Simulation summary

Formula  Symmetry  System  Functional  Remark  Result
amorphous oxide with a metal composition of In:Ga:Zn = 4:2:3  -  O atom (bonded to 2 In and 1 Ga; 4.00 Å from the defect) at an O vacancy (charge +2; the missing O was bonded to 2 In, 1 Ga and 1 Zn; nearest metals Zn at 2.0 Å, In at 2.3 Å, In at 2.4 Å, Ga at 2.5 Å and Ga at 2.7 Å)  r2SCAN meta-GGA  such values missed their lab check; a learned potential made the glass  ¹⁷O quadrupolar coupling constant C_Q 6.45 MHz; EFG asymmetry parameter η 0.50
the gas-phase reaction AlCl(OiPr)2 → AlCl(OiPr) + OiPr  -  -  a collision-limit estimate on ωB97M(2)//PBE0-D3(BJ)  not checked against measurements  log10 of the upper limit to the high-pressure-limit rate constant (s⁻¹) at 200 °C -32.8; log10 of the upper limit to the high-pressure-limit rate constant (s⁻¹) at 300 °C -23.5; log10 of the upper limit to the high-pressure-limit rate constant (s⁻¹) at 400 °C -17.0
gas-phase abstraction reaction of RhH(CO)4 with CH3 to give Rh(CO)4 and CH4  -  -  transition-state theory with Eckart tunneling on ωB97M-V//ωB97X-D3(BJ)  not checked against measurements; overstated, as the saddle lies below the reactants  log10 rate constant (cm3 molecule-1 s-1, 100 °C, high-P limit) -12.7; log10 rate constant (cm3 molecule-1 s-1, 200 °C, high-P limit) -12.6; log10 rate constant (cm3 molecule-1 s-1, 300 °C, high-P limit) -12.5; log10 rate constant (cm3 molecule-1 s-1, 400 °C, high-P limit) -12.5
carbon (C)  Fd-3m, no. 227  substitutional niobium impurity, defect charge +1, Nb relaxes away from the ideal site  r2SCAN + T-matrix  not checked against measurements  resonant frequency of phonon–defect scattering 7.0 THz
aluminum nitride (AlN)  -  interstitial nickel atom  r2SCAN with HSE06 band edges  a lower state may be missing; a further charge may be stable  most positive stable charge 2 e
Ga dangling bond with two Sb and one O back-bond near the Al2O3/Ga-terminated GaSb(001) interface  -  0.2 Å into the GaSb from interface 1, the upper cation-terminated (001) face of GaSb against Al2O3, total charge 0, reaction: Ga• + H2 → Ga-H + H  LC-ωPBE  one path at one site in one model; the released atom ends up bonded, not free; the products have a lower arrangement; not checked against measurements  final-state energy on the reaction path, measured from the unreacted neutral dangling bond and isolated H2 0.31 eV
TiN(111), with a full layer of O in the places of the next N, and H on one O in three  -  MoCl5 adsorbed on a full inhibitor layer of trimethoxy(propyl)silane (bound by Si(nPr)(OMe)3 + H* → SiC5H13O2* + CH4O; 1.8 per nm²), 1.62 nm² cell  optB88-vdW//r2SCAN+rVV10  not checked against measurements; the adsorbed precursor is ionized, so this holds only at about one per cell  adsorption energy for molecular (undissociated) adsorption, negative if favorable -1.84 eV
amorphous oxide with a metal composition of In:Ga:Zn = 1:4:1  -  Ga atom (bonded to 5 O; 3.58 Å from the defect) at interstitial H (charge -1; as H on metal; nearest metals Ga at 1.6 Å, Ga at 2.2 Å, Ga at 3.2 Å, Ga at 3.3 Å and In at 3.4 Å)  r2SCAN meta-GGA  such values missed their lab check; a learned potential made the glass; usually not the lowest form at this charge; includes a lasting rearrangement of the glass  quadrupole interaction constant C_Q of the ⁷¹Ga nucleus -21.8 MHz; EFG asymmetry parameter η 0.28